DFT results

crystal  space group  theory  modulus of rigidity [GPa]  Young's modulus [GPa]  experimental value
HfIr5Ga2  No. 139  GGA-PBEsol  140  359  -
Ca5Ir2ICl  No. 140  GGA-PBEsol  11  30  -
PbIn2O4  No. 227  r²SCAN  25  72  -
titanium dioxide (TiO2)  No. 12  r²SCAN  63  171  TiO2 (phase not stated): shear modulus = 111 GPa, Young's modulus = 288 GPa (polycrystal, 298 K)